[r2SCAN+rVV10] initially bare amorphous Al2O3, after adsorbing 7.2 HCl per nm², 1.11 nm² cell (remark: a rebuilt layer, which a real surface needn't reach; one patch of a glass that a learned potential made): number of cleaved back bonds in the supercell = 16
[r2SCAN+rVV10] AlN(0001), with NH2 on three in four of the top Al atoms and NH3 on the rest, after adsorbing 2.0 HF per nm², 1.00 nm² cell (remark: the polar slab has an unscreened field): number of cleaved back bonds in the supercell = 0